r2SCAN meta-GGA run on amorphous 3:2:1 indium-gallium-zinc oxide, O atom (bonded to 2 In and 2 Ga; 3.90 Å from the defect) at an O vacancy holding one H (charge -1; as H on metal; the missing O was bonded to 1 In, 1 Ga and 1 Zn; nearest metals In at 1.9 Å, Ga at 2.0 Å, Zn at 2.4 Å, In at 2.5 Å and Ga at 3.0 Å) (remark: not checked against measurements; a learned potential made the glass; it may ionize in a larger cell; metals trap two of the electrons, and in HSE06 such forms are almost never as stable as charge +1; includes a lasting rearrangement of the glass; without the cell's charged background, about 0.2 eV higher per unit of positive charge; with the core hole its sign may differ) finished: initial-state oxygen 1s core-electron binding energy minus its mean value in the film without defects = 0.34 eV, initial-state O 1s core-level shift (CLS) from the same atom's binding energy in the pristine structure = -0.15 eV
r2SCAN meta-GGA run on non-crystalline In-Zn oxide of metal composition In:Zn = 5:1, O atom (bonded to 4 In; 3.11 Å from the defect) at an O vacancy holding two H (charge 0; as two H on metals; the missing O was bonded to 3 In; nearest metals In at 1.8 Å, In at 2.3 Å, In at 2.4 Å, In at 3.1 Å and In at 3.3 Å) (remark: not checked against measurements; a learned potential made the glass; with the core hole its sign may differ) finished: initial-state oxygen 1s core-electron binding energy minus its mean value in the film without defects = 0.32 eV, initial-state O 1s core-level shift (CLS) from the same atom's binding energy in the pristine structure = 0.19 eV
r2SCAN meta-GGA run on non-crystalline Ga2O3, O atom (bonded to 3 Ga; 3.10 Å from the defect) at an O vacancy (charge +2; the missing O was bonded to 3 Ga; nearest metals Ga at 2.2 Å, Ga at 2.5 Å, Ga at 2.5 Å, Ga at 3.0 Å and Ga at 3.6 Å) (remark: not checked against measurements; a learned potential made the glass; without the cell's charged background, about 0.2 eV higher per unit of positive charge; with the core hole its sign may differ) finished: initial-state oxygen 1s core-electron binding energy minus its mean value in the film without defects = -0.06 eV, initial-state O 1s core-level shift (CLS) from the same atom's binding energy in the pristine structure = 0.07 eV
r2SCAN meta-GGA run on non-crystalline In-Ga oxide of metal composition In:Ga = 1:2, O atom (bonded to 1 In and 2 Ga; 3.86 Å from the defect) at interstitial H (charge +1; as a hydroxyl; nearest metals Ga at 2.5 Å, In at 2.9 Å, In at 2.9 Å, Ga at 3.0 Å and Ga at 3.2 Å) (remark: not checked against measurements; a learned potential made the glass; the structure isn't a minimum in HSE06; without the cell's charged background, about 0.2 eV higher per unit of positive charge; with the core hole its sign may differ) finished: initial-state oxygen 1s core-electron binding energy minus its mean value in the film without defects = 0.60 eV, initial-state O 1s core-level shift (CLS) from the same atom's binding energy in the pristine structure = 0.03 eV